At the MS2 level, a (001) slab of tetragonal GeRuSi in P4/nmm, no. 129 (t_film = 10.7 Å) (remark: doubtful: it includes the strain energy of another functional's geometry) shows a surface energy per unit area of 1.28 J/m2.
According to DFT (r2SCAN), Sb substituting for Ge (4-fold site) in SnGe2Si3N8 in R3m (1 in 4) has a calculated largest gap near EF of 1.559 eV and a calculated HOMO-LUMO gap of 0.000 eV.